beta-HgS (F-43m, no. 216)
functional: DFT-r2SCAN
shear modulus: 15 GPa
tensile modulus: 40 GPa

Zn2BiSb3 (P4_1, no. 76), temperature: 900, bands: hse06, carriers: electrons, doping: 19
functional: r2SCAN's bands fitted to HSE06's (with spin-orbit coupling)
bandgap of the input band structure (HSE06 with SOC): 1.04 eV